{"compound": "1T-CrTe₂", "space_group": "P3̄m1", "system": "free-standing 2D crystal, 2-layer-thick film", "method": "DFT-LDA", "density of states within about 0.2 eV of the Fermi level [states/eV per atom]": 0.678, "spin polarisation near the Fermi level [%]": 55.93, "largest spin moment on one atom [μB]": 2.549}
{"compound": "L12 PdCu₃", "space_group": "Pm3̄m", "system": "(111) face, 10.6 Å slab", "method": "GGA-PBEsol", "remark": "doubtful", "density of states within about 0.2 eV of the Fermi level [states/eV per atom]": 0.303}
{"compound": "L11 PtCu", "space_group": "R3̄m", "system": "(101̄0) face, 3.9 Å slab", "method": "GGA-PBEsol", "density of states within about 0.2 eV of the Fermi level [states/eV per atom]": 0.851}
{"compound": "B1 VC", "system": "(001) face, 16.5 Å slab", "method": "r²SCAN", "density of states within about 0.2 eV of the Fermi level [states/eV per atom]": 0.560}
{"compound": "RuCoNiCu", "space_group": "I4̄m2", "system": "(100) face, 7.1 Å slab", "method": "r²SCAN", "density of states within about 0.2 eV of the Fermi level [states/eV per atom]": 1.458}
{"compound": "Fe₂AsCl", "space_group": "P4mm", "system": "free-standing 2D crystal, 2-layer-thick film", "method": "GGA-PBEsol", "density of states within about 0.2 eV of the Fermi level [states/eV per atom]": 0.448, "spin polarisation near the Fermi level [%]": 36.87, "largest spin moment on one atom [μB]": 2.272}
{"compound": "cubic Pt₃Al", "system": "(111) face, 8.9 Å slab", "method": "RPBE", "density of states within about 0.2 eV of the Fermi level [states/eV per atom]": 0.876}
{"compound": "Sc₃CoC₄", "space_group": "Immm", "system": "(100) face, 5.1 Å slab", "method": "GGA-PBEsol", "density of states within about 0.2 eV of the Fermi level [states/eV per atom]": 0.876}
{"compound": "Zr2TiN3", "space_group": "I4/mmm", "system": "(001) surface, 6.8 Å film", "method": "GGA-PBEsol", "density of states within about 0.2 eV of the Fermi level [states/eV per atom]": 0.412}
{"compound": "Sr₂FeO₄", "system": "(001)-oriented film, thickness t ≈ 12 Å (ordered-cell indices), Pb substitution at the outermost Sr sites", "method": "GGA-PBE", "remark": "doubtful", "density of states within about 0.2 eV of the Fermi level [states/eV per atom]": 0.212, "spin polarisation near the Fermi level [%]": -45.12}
{"compound": "Ta2Mo", "space_group": "Fmmm", "system": "(001) surface, 6.8 Å film", "method": "SCAN", "density of states within about 0.2 eV of the Fermi level [states/eV per atom]": 1.099}
{"compound": "CoPt", "system": "(001)-oriented film, thickness ≈ 9 Å, indexed as {10-10} in the underlying hexagonal cell", "method": "GGA-PBEsol", "density of states within about 0.2 eV of the Fermi level [states/eV per atom]": 1.221, "spin polarisation near the Fermi level [%]": -68.71, "largest spin moment on one atom [μB]": 2.046}
{"compound": "Y₂Al₃As₂", "system": "(001)-oriented film, with a thickness of about 14 Å, orientation given in the ordered crystal's own axes", "method": "GGA-PBE", "density of states within about 0.2 eV of the Fermi level [states/eV per atom]": 0.337}
{"compound": "LuNi₄As₂", "space_group": "P4₂/mnm", "system": "(001) face, 9.3 Å slab", "method": "GGA-PBEsol", "density of states within about 0.2 eV of the Fermi level [states/eV per atom]": 0.783}
{"compound": "hexagonal close-packed Rh", "system": "(101̄1) face, 8.3 Å slab", "method": "GGA-PBE", "density of states within about 0.2 eV of the Fermi level [states/eV per atom]": 1.836}
{"compound": "SrZn2Ag", "space_group": "P4/mmm", "system": "(110) surface, 4.9 Å film", "method": "GGA-PBEsol", "density of states within about 0.2 eV of the Fermi level [states/eV per atom]": 0.570}
{"compound": "GeIn₂Te₄", "space_group": "R3̄m", "method": "DFT-LDA", "remark": "doubtful: the result may owe much to the strain of another method's geometry", "density of states within about 0.2 eV of the Fermi level [states/eV per atom]": 0.252}
{"compound": "Ti", "space_group": "P6/mmm", "system": "(0001) surface, 6.5 Å film", "method": "GGA-PBE", "density of states within about 0.2 eV of the Fermi level [states/eV per atom]": 1.354}
{"compound": "IrAgSi₂", "space_group": "Pmn2₁", "system": "(100) face, 5.4 Å slab", "method": "GGA-PBEsol", "density of states within about 0.2 eV of the Fermi level [states/eV per atom]": 0.395}
{"compound": "TaVN", "space_group": "P4/nmm", "system": "(100) face, 7.7 Å slab", "method": "GGA-PBE", "density of states within about 0.2 eV of the Fermi level [states/eV per atom]": 0.795}
{"compound": "SrFePdGe₂", "space_group": "I4̄m2", "system": "(100) face, 8.5 Å slab", "method": "GGA-PBEsol", "density of states within about 0.2 eV of the Fermi level [states/eV per atom]": 0.661, "spin polarisation near the Fermi level [%]": -17.58, "largest spin moment on one atom [μB]": 2.127}
{"compound": "gupeiite (Fe₃Si)", "system": "(110) face, 3.9 Å slab", "method": "GGA-PBEsol", "density of states within about 0.2 eV of the Fermi level [states/eV per atom]": 1.115, "spin polarisation near the Fermi level [%]": -43.10, "largest spin moment on one atom [μB]": 2.587}
{"compound": "TiTa₂Nb₂N₅", "space_group": "C2/m", "system": "(100) face, 6.9 Å slab", "method": "GGA-PBEsol", "density of states within about 0.2 eV of the Fermi level [states/eV per atom]": 0.438}
{"compound": "rock-salt HfC", "space_group": "Fm3̄m", "method": "DFT-LDA", "density of states within about 0.2 eV of the Fermi level [states/eV per atom]": 0.148}